Calculated properties

Within optB88-vdW, a (0 1 0) slab of RbInP in C2/m, #12 (slab thickness = 8.3 Å) is found to have an electron affinity of 2.28 eV. Within PET-MAD-S 1.6 (machine-learned potential), Y2PdAu3Zn10 in Cm is found to have a formation energy of -0.40 eV/atom. The (100) surface of Sr2MnO3Cl in P4/nmm (7.7 Å film) was studied in PBEsol+DMFT, where its computed band gap equals 1.18 eV. A (1 0 0) slab of AgCu5 in Cmmm, #65 (slab thickness = 10.9 Å) was studied in DFT-PBEsol, where its work function equals 4.64 eV. Within rMS-RPBEl, RhSb3S8 in R-3m, #166 (remark: doubtful: it includes the strain energy of another functional's geometry) is found to have a formation energy of -0.10 eV/atom. An Ag-on-Pt substitution in L1₁-ordered PtCu (1-in-16 replacement) was studied in r²SCAN+SOC (remark: doubtful: it includes the strain energy of another functional's geometry), where its substitution energy equals 0.76 eV. A (10-10) slab of Tl2MnGeCl6 in R-3, #148 (slab thickness = 8.3 Å) was studied in DFT-HSE06 (remark: not the ground state), where its largest spin moment on one atom equals 4.418 μB. A Si-on-C substitution in Mo2GaC in R3m, #160 (1-in-7 replacement) was studied in DFT-r2SCAN, where its density of states within about 0.4 eV of the Fermi level equals 0.519 states/eV per atom. A (11-20) slab of HgBiAs in R3m, #160 (slab thickness = 8.0 Å) was studied in DFT-HSE06 (remark: doubtful: this k-mesh is coarse for a metal), where its ionization energy equals 4.58 eV. A Ni-on-Pd substitution in ScPdAuCu in I-4m2, #119 (1-in-8 replacement) was studied in DFT-HSE06, where its density of states within about 0.4 eV of the Fermi level equals 0.314 states/eV per atom. Within optB86b-vdW, La2Pt4AlGe3 in P-4m2, #115 is found to have a density of states within about 0.4 eV of the Fermi level of 0.568 states/eV per atom. Within PET-OMAD-S (machine-learned potential), a Hf-on-Cu substitution (site 1 of 2) in kesterite-type CZTS (1-in-8 replacement) is found to have a substitution energy of -0.09 eV. Within mBEEF, a (0 0 1) slab of MgPd2As in Cmcm, #63 (slab thickness = 10.8 Å) is found to have a density of states within about 0.2 eV of the Fermi level of 0.479 states/eV per atom. Within r²SCAN+rVV10, the (010) surface of Sc2FeC2 in C2/m (9.2 Å film) (remark: doubtful: it includes the strain energy of another functional's geometry) is found to have a surface energy of 1.62 J/m2. A (11-20) slab of CaIrGaAl in R3m, #160 (slab thickness = 8.5 Å) was studied in vdW-DF-cx, where its density of states within about 0.2 eV of the Fermi level equals 0.711 states/eV per atom. A (1 0 0) slab of Y2Ni2Cu3 in C2/m, #12 (slab thickness = 4.4 Å) was studied in DFT-r2SCAN, where its mean distance to the nearest neighbour equals 2.460 Å, its distance between the film's outermost nuclei equals 2.606 Å and its shortest distance between two atoms equals 2.278 Å. AlGaS3 in Cc, #9 was studied in DFT-r2SCAN, where its volume equals 24.1 Å³/atom. A Br-on-Se substitution in Ga2Se2Te in I41md, #109 (1-in-16 replacement) was studied in DFT-PBEsol, where its computed widest gap near the Fermi level equals 1.483 eV and its computed gap between filled and empty levels equals 0.000 eV. Within DFT-HSE06, a (11-20) slab of Nb3VN4 in P3m1, #156 (slab thickness = 6.2 Å) is found to have an ionization energy of 4.17 eV. A Cu-on-Pt substitution in cesium hexafluoroplatinate(IV) (Cs2PtF6) in Fm-3m, #225 (1-in-4 replacement) was studied in DFT-r2SCAN (remark: doubtful), where its substitution energy equals 1.56 eV. Fe4Rh5Zn in P4/mmm was studied in DFT-PBEsol, where its volume equals 13.1 Å³/atom. A (100)-oriented slab of SnTe5 (~11 Å thick, outermost Te replaced by Se) was studied in DFT-HSE06, where its work function equals 5.77 eV. A Cd-on-Cu substitution in CaCuAs in P31m, #157 (1-in-9 replacement) was studied in DFT-r2SCAN, where its lattice constant a equals 6.861 Å, its lattice constant c equals 4.287 Å, its mean distance from the doped site to its 12 nearest neighbours equals 3.076 Å and its change in volume per atom equals 3.151 %. The (11-20) surface of Nb3PdS6 in R-3 (11.6 Å film) was studied in HSE12s, where its computed band gap equals 0.00 eV.